Calculated properties

| Compound | System | Functional | Remark | Result |
|---|---|---|---|---|
| W replacing Ga, plus added H, near the interface of an amorphous HfO2 layer on amorphous InGaZnO4 | z = 6.1 Å into amorphous InGaZnO4, with z = 0 at interface 1 | TASK | one site in one model; a metastable level in HSE06; the glass itself may hold the carrier; includes a wider rearrangement of the stack; an unsure charge correction; not checked against measurements | +3/+2 trap level above the valence band edge of amorphous InGaZnO4 2.36 eV |
| amorphous 2:3:1 indium-gallium-zinc oxide | O atom (bonded to 3 In and 1 Zn; 3.41 Å from the defect) at an O vacancy with one H 2.0 Å away (charge -1; as H on metal; the missing O was bonded to 1 In and 2 Ga; the metals nearest to the vacant site are In at 1.5 Å, Ga at 2.0 Å, Ga at 2.6 Å, Zn at 3.3 Å and Ga at 3.4 Å) | HSE06 on r2SCAN geometries | such values missed their lab check; a learned potential made the glass; it may ionize in a larger cell; metals trap two of the electrons, and in HSE06 such forms are almost never as stable as charge +1 | ¹⁷O C_Q 2.48 MHz |
| clean TiN(100) slab | surface Ti atom (bonded to 5 N, and to Cl of the adsorbate; level with the adsorbate-free surface's top heavy atom; one of 3 alike) beside intact adsorbed WOCl4, adsorbed at a surface density of 0.86 × 10¹⁴ per cm² | r2SCAN+rVV10 | - | d_min(Ti–N) 2.10 Å; longest Ti–N bond length 2.16 Å; r(Ti_surf–Cl_ads) 2.43 Å |
| reaction in which Br2 in water oxidizes the gallium–phosphorus bond of the GaP model cluster Ga(OH)2(H2O)-PH2 | 3 additional explicit water molecules, 1 M etchant, stepwise oxidation | PBE0-D3(BJ)/SMD//B3LYP-D4 | this method missed its lab check; no saddle was found, so a constrained structure stands in for it; includes the metal's uptake of water; the metal may hold too few waters | Gibbs energy at 25 °C of the second transition state, where the gallium–phosphorus bond breaks, referenced to infinitely separated reactants -151.2 kJ mol⁻¹ |
| polar o-phase (Pca21) Hf0.5Zr0.5O2 (111) layer between two grounded Pt (111) contacts | 6 cation planes thick, ordered alloy, fcc Pt strained to fit the film, abrupt single-domain model, polarization counted from cubic fluorite, with La in place of all the outermost cations and 1/2 O removed for each outermost cation at its top interface, polarized away from the top interface | LDA on r2SCAN+rVV10 geometries | not checked against measurements | E⊥ in the film (normal to the film plane, negative if opposing P) -6.4 MV/cm |
| bare Co(0001) | W atom (in F4W; bonded to 4 F, and to Co of the surface) of the adsorbed product of the step WF5* → WF4* + F* (earlier: WF6 dissociates at its bond to F), coverage 1.19 per nm² | RPBE ΔSCF on r2SCAN+rVV10 geometries | its lab check passed, but had no case like this; its calibration, in a metal, may not carry over; the product may have lower forms; less sure for a transition metal in a compound | W 4f7/2 binding energy (referenced to the Fermi level, calibrated to one measured line) 33.53 eV |
| gaseous Cu(Me-amd)2 | name: bis(N,N'-dimethylacetamidinato)copper | ωB97M-V//ωB97X-D3(BJ) | - | contribution of nitrogen 2p atomic orbitals to the molecular orbital that loses an electron on vertical ionization 85 %; contribution of hydrogen 1s atomic orbitals to the molecular orbital that loses an electron on vertical ionization 10 %; r_rms of the orbital vacated on vertical ionisation 1.8 Å |
| amorphous HfO2/amorphous Al2O3 heterostructure | O atom (bonded to 3 Al at 1.73 to 1.87 Å; 4.8 Å from the defect's centre; 4.2 Å into the amorphous Al2O3 from the interface) at an O vacancy (charge 0; 3.1 Å into the amorphous Al2O3 from the interface) in a stack | r2SCAN ΔSCF on HSE06 geometries | atoms' shifts narrowly missed their lab check; one small model of the interface | O 1s CLS vs. the same atom with the defect absent -0.08 eV |
| near-interface Ge vacancy in GeO2/Ge(001) | 0.9 Å into the Ge from interface 1, at a site bonded to 2 Ge + 2 O | TASK | one site in one model; includes a wider rearrangement of the stack; the carrier is trapped on other atoms nearby; not converged with the cell's size; the same calculation in HSE06 missed its lab check | effective correlation energy U_eff at charge state -2 0.70 eV |
| OH-terminated m-ZrO2(-111) (4.5 bridging OH nm⁻²) | surface O atom (bonded to 2 Zr; 0.4 Å below the adsorbate-free surface's top heavy atom) beside the adsorbed product of the step O-H* + (O)2Zr(C5H5)(NMe2)* → (O)3Zr(C5H5)* + HNMe2 (earlier: ZrCp(NMe2)3 binds at O-H and loses NMe2 as HNMe2, then the grafted group loses NMe2 as HNMe2 to another O-H), adsorbed at a surface density of 0.75 × 10¹⁴ per cm² | r2SCAN+rVV10 | the product may have lower forms | d_min(O–Zr) 1.98 Å; longest O–Zr bond length 1.99 Å |
| adsorbate-free Al (111) facet | C atom (in C4H10AlO; bonded to H, O and 2 C) of the adsorbed product of the step AlMe2(OiPr) → AlMe(OiPr)* + Me*, adsorbed at a surface density of 0.91 × 10¹⁴ per cm² | PBEsol ΔSCF on r2SCAN+rVV10 geometries | not checked against measurements; the product may have lower forms | core-level C 1s binding-energy shift (relative to C bonded to H, O and 2 C in gaseous AlMe2(OiPr), after adding the adsorbate-free surface's work function) -0.98 eV |
| alpha-GaN | complex formed by S on the N site and Li on the Ga site (S(N)–Li(Ga)), charge 0, spin 1/2, about Cs symmetry, nucleus: S with 3 Ga at 2.23 to 2.25 Å and 1 Li at 2.25 Å, part of the defect, 3.19 Å from the atom with the most spin | r2SCAN on HSE06 geometries | the isotropic part lacks core polarization | ³³S Fermi contact hyperfine coupling 10.3 MHz; ³³S axial hyperfine coupling constant b (where A∥ = a + 2b) 3.71 MHz |